Calculated properties

SrThSb in P4/nmm
functional: r²SCAN+rVV10
magnetization M: 0.00 μB per atom

As2S11 in P1
functional: r²SCAN+D4
magnetization M: 0.00 μB per atom

Sr2Pb4(OH)2S5 in R-3m
functional: r²SCAN+rVV10
magnetization M: 0.00 μB per atom

CsCaNdTe3 in Pmmn
functional: vdW-DF-cx
remark: 4f moments left out
magnetization M: 0.00 μB per atom

Mg3ZnSe4 in P-43m
functional: r²SCAN+rVV10
magnetization M: 0.00 μB per atom

Ca2ZnMn2(CN2)5 in C2/m
functional: r²SCANh
magnetization M: 0.00 μB per atom

Er6Cu2Al in Immm
functional: r2SCAN meta-GGA
remark: 4f moments left out
magnetization M: 0.00 μB per atom

Sc6S7 in R-3
functional: r²SCAN+rVV10
magnetization M: 0.00 μB per atom

SnGe8As in P-3m1
functional: r²SCAN+rVV10
magnetization M: 0.00 μB per atom

LiBiW2O8 in P2/c
functional: r2SCAN meta-GGA
magnetization M: 0.00 μB per atom

NaZr2In3 in P4/mmm
functional: r²SCAN+rVV10
magnetization M: 0.00 μB per atom

TiRuGe in Pnma
functional: r2SCAN meta-GGA
magnetization M: 0.00 μB per atom

BiOSe in I4/mmm
functional: r2SCAN meta-GGA
magnetization M: 0.00 μB per atom

YCuI4 in P4/nbm
functional: r²SCAN+D4
magnetization M: 0.00 μB per atom

Zr2O3S in P2_1
functional: r2SCAN meta-GGA
magnetization M: 0.00 μB per atom

Pb3Ta2S4 in P-3m1
functional: vdW-DF3-opt2
magnetization M: 0.00 μB per atom